clean (0001) surface of ruthenium, Cl atom (bonded to Hf, and to Ru of the surface; one of 3 alike) of intact adsorbed HfCl4, coverage 0.99 per nm²
functional: RPBE ΔSCF on r²SCAN+rVV10 geometries
remark: its lab check passed, but had no case like this
Cl 2p3/2 BE (vs. E<sub>F</sub>, one-point calibration to experiment): 198.60 eV

the reaction CC(C)NH2* → CCNH2* + C* on Co(0001)
functional: rev-vdW-DF2
remark: not checked against measurements
surface reaction energy ΔE, each adsorbate in its own cell: 0.34 eV

otherwise clean Si(001)-2×1 with one Ge atom occupying the closest equivalent top site that is not bonded to the site, reaction SiH2* → SiH* + H* (decomposition of an adsorbed fragment; the group's H moves to a surface Si atom that is two bonds from its site) bridging the two atoms of one dimer (Si and Si), 2.36 nm² cell
functional: r²SCAN+rVV10
remark: the path was followed in a higher electronic state
ΔZPE of reaction: -0.02 eV

amorphous indium gallium zinc oxide with an atomic ratio of In:Ga:Zn = 1:1:2, Zn atom (bonded to 4 O; 3.41 Å from the defect) at interstitial H (charge -1; as H on metal; nearest metals Zn at 1.7 Å, Zn at 1.7 Å, Zn at 2.7 Å, In at 2.9 Å and Zn at 3.0 Å)
functional: HSE06 on r²SCAN geometries
remark: such values missed their lab check; a learned potential made the glass; usually not the lowest form at this charge
QCC C_Q for Zn-67: 27.1 MHz